crystal & space group & method & elastic stiffness constant C11 [GPa] & elastic stiffness constant C12 [GPa] & elastic stiffness constant C13 [GPa] & elastic stiffness constant C33 [GPa] & elastic stiffness constant C44 [GPa] & elastic stiffness constant C66 [GPa] \\
\hline
ZnO & I4cm & DFT (r2SCAN) & 162 & 136 & 101 & 187 & 34.7 & 73.1 \\